DFT results

Within r2SCAN+rVV10, the reaction S-S + HBr → S-Br + H-S of one molecule with one S-S bond in GeS2 glass (at one 2.06 Å bond picked as typical, with the attacked S bonded to 1 S and 1 Ge, and the leaving S to 1 S and 1 Ge at an angle of 102° to the bond) (remark: this method missed its lab check on reaction energies; a learned potential made the glass) is found to have an energy change on reaction, starting from the free gas and the gas-free glass (negative when favoured) of 0.29 eV. The (C_i–Ti_Si) defect complex in 4H-silicon carbide (P63mc) (4H polytype, charge 0, on the Si site with 4 C at 1.88 to 1.89 Å and the C site with 4 Si at 1.89 Å, atom: C with 1 C at 1.34 Å, 1 Si at 1.73 Å and 1 Ti at 2.01 Å, part of the defect) was studied in PBEsol ΔSCF on r2SCAN geometries (remark: such values missed their lab check; less sure, as charge may have moved towards the hole), where its C 1s BE shift referenced to the mean over C sites in the pristine host equals 0.28 eV. Si_La in A-lanthanum oxide (charge -1, Cs symmetry, local vibrational mode: the 2nd highest of 2) was studied in r2SCAN meta-GGA (remark: the structure may be metastable in r2SCAN), where its proportion of the vibrational mode's kinetic energy carried by an O neighbour 1.73 Å away from the Si of the defect (greater share of 2 such neighbours) equals 0.40, its fraction of the mode's kinetic energy localized on the defect's Si atom equals 0.40, its mode kinetic energy fraction on O at 1.73 Å from the defect Si atom (lower value of 2 such neighbors) equals 0.12 and its angle between the c axis and the displacement of the defect Si atom equals 78 deg. ZnTe (F-43m) at 6.25% N occupancy of the Te site (1.1×10²¹ N atoms per cm³) (periodic array of neutral dopants, at the undoped r2SCAN+rVV10 lattice, no spin-orbit coupling) was studied in HSE06 on r2SCAN geometries (remark: not checked against measurements), where its Fermi velocity relative to that of the undoped band, corrected for supercell zone folding equals 0.94, its retained spectral weight (unfolded band, Fermi surface) equals 81 %, its N band character at E_F equals 1.0 % and its site-projected band weight at the Fermi surface (replaced atom, before doping) equals 5.3 %. Na_In in Al3InP4 (P-43m) (an ordered alloy) was studied in r2SCAN with HSE06 band edges, where its zero-phonon line (ZPL) for electron capture at q = -1 equals 1.26 eV, its relaxation energy for electron capture in charge state -1 equals 0.13 eV and its emission FWHM at 300 K for electron capture in charge state -1 equals 0.20 eV. Within r2SCAN meta-GGA, IrSi (iridium monosilicide) (Pnma) (MnP-type structure, axes b < a < c, in tension along [010], other stresses relaxed) is found to have a length of the most stretched Ir–Si bond at 0% tensile strain of 2.554 Å, a length of the most stretched Ir–Si bond at 1% tensile strain of 2.558 Å, a length of the most stretched Ir–Si bond at 2.5% tensile strain of 2.568 Å, a length of the most stretched Ir–Si bond at 5% tensile strain of 2.587 Å, a length of the most stretched Ir–Si bond at 7.5% tensile strain of 2.606 Å and a length of the most stretched Ir–Si bond at 10% tensile strain of 2.624 Å. Within ωB97M-V//ωB97X-D3(BJ), the protonolysis reaction BCl2OCH3(g) + CH3OH(g) → BCl(OCH3)2(g) + HCl(g) is found to have a transmission coefficient κ (Eckart tunneling, highest TS, 100 °C) of 1.3, a transmission coefficient κ (Eckart tunneling, highest TS, 200 °C) of 1.2, a transmission coefficient κ (Eckart tunneling, highest TS, 300 °C) of 1.1 and a transmission coefficient κ (Eckart tunneling, highest TS, 400 °C) of 1.1. Within ωB97X-D3(BJ), gaseous Ru(PF3)5⁺ (doublet, cation of: pentakis(trifluorophosphine)ruthenium) is found to have a minimum center–ligand bond length r(Ru–P) of 2.225 Å, a center-to-ligand d_max(Ru–P) of 2.272 Å, a smallest phosphorus–ruthenium–phosphorus angle of 89 deg and a maximum bond angle θ(P-Ru-P) of 170 deg. the reaction (Cp)* → cyclo[CCHCHCHCH]* + H* on Si-terminated PtSi(011) (axes b < a < c) precovered with 15.8 Si per nm² (1.58 nm² cell) was studied in RPBE//rev-vdW-DF2 (remark: not checked against measurements; the surface itself rearranges; the layer rearranges into a higher form than its reference, and a lower one may exist; an adsorbed state may be short-lived; the layer rearranges into a lower form than its reference; the search may have missed a lower arrangement of the layer), where its ΔE_rxn (species adsorbed separately) equals -0.15 eV. An O atom (bonded to 1 Ga and 3 Zn; 2.76 Å from the defect) at interstitial H (charge -1; as H on metal; nearest metals Zn at 1.7 Å, Ga at 1.7 Å, Zn at 2.5 Å, Zn at 2.9 Å and Zn at 3.1 Å) in amorphous In-Ga-Zn oxide (In:Ga:Zn = 1:3:6) was studied in LAK on r2SCAN geometries (remark: such values missed their lab check; a learned potential made the glass; usually not the lowest form at this charge), where its C_Q(¹⁷O) equals -1.95 MHz. Ca_Hf in HfZrO4 (HZO) (Cmmm) was studied in r2SCAN meta-GGA, where its number of singly occupied orbitals in the -1 charge state equals 1 and its number of singly occupied orbitals in the -2 charge state equals 0.0. Within r2SCAN on HSE06 geometries, the (Ti_Zr–Mg_Zr) defect complex in monoclinic zirconia (P21/c) (charge -1, spin 1/2, about C1 symmetry, nucleus: Mg with 6 O at 2.10 to 2.27 Å, part of the defect, 2.17 Å from the atom with the most spin) (remark: this charge is never the stable one; the isotropic part lacks core polarization) is found to have a ²⁵Mg isotropic hyperfine coupling constant of 2.23 MHz and an axial component b of the ²⁵Mg hyperfine tensor (A_∥ = A_iso + 2b) of -0.21 MHz. Al(CH3CH(CH3)O)(CH3)2 + CH3CH2OH → Al(CH3CH2O)(CH3)2 + CH3CH(CH3)OH (gas phase) was studied in transition-state theory with Eckart tunneling on ωB97M-V//ωB97X-D3(BJ) (remark: this method missed its lab check on rates; overstated, as the saddle lies below the reactants), where its log10 of the ratio of reaction rate to collision rate at 100 °C in the high-pressure limit equals -0.3, its log10 of the ratio of reaction rate to collision rate at 200 °C in the high-pressure limit equals -0.4, its log10 of the ratio of reaction rate to collision rate at 300 °C in the high-pressure limit equals -1.1 and its log10 of the ratio of reaction rate to collision rate at 400 °C in the high-pressure limit equals -1.8. the solution-phase reaction H2O2 + TiF3(NH2) → NH3 + TiF3(OOH) (solvent: water) (undissociated molecules at 1 mol/L in pure water, no explicit solvent) was studied in ωB97M-V/C-PCM//B3LYP-D4 (remark: checked against only a few measurements), where its Gibbs free energy change for the reaction at 25 °C equals -53.6 kJ mol⁻¹. The band of the Si-O stretch of OH bonded to Si (mixed with the motion of the slab's own bonds; the higher in wavenumber of 2 such; one mode per cell) at the reacting site after the step O-Ru(C5H5)* + H2O → O-Ru(OH)* + CpH (earlier: RuCp2 binds at O-H and loses Cp as CpH) on hydroxylated (101) face of α-cristobalite SiO2 with 4.9 OH nm⁻² present as single silanols (1.6 nm² cell) was studied in rev-vdW-DF2 (remark: the product may have lower forms), where its average interatomic distance in the bonds that stretch equals 1.606 Å. An O atom (neighbours Ga at 1.83 Å (which has 4 O), Ga at 1.84 Å (4 O), Ga at 1.95 Å (5 O)) in amorphous indium-gallium oxide (1:5 In:Ga) (defect-free, quenched sample 7) was studied in r2SCAN meta-GGA (remark: not checked against measurements; a learned potential made the glass), where its initial-state O 1s core-level shift (CLS) from the mean O binding energy in the defect-free film equals 0.32 eV.